r²SCAN predicts that the (001) surface of BaAu2O4 [I41/a] (ending in half a plane of O over 2 Au) has a work function Φ of 6.45 eV.
r²SCAN predicts that the (0001) surface of PdRhO2 [R-3m] (ending in Pd over O) has a work function Φ of 4.11 eV.
r2SCAN+rVV10 gives Ga₂Se₅ [C2/m] an energy cost of exfoliation per unit area (ΔE_exf) of 17.6 meV Å⁻², an E_exf per atom of 71 meV per atom, a monolayer ionization potential of 5.64 eV and an electron affinity E_EA of the free-standing monolayer of 3.90 eV.
r2SCAN+rVV10 with HSE06 band edges gives F on Se's site in rock-salt CaSe [Fm-3m] an emission bandwidth at 300 K for hole capture by a center of charge 0 of 0.49 eV.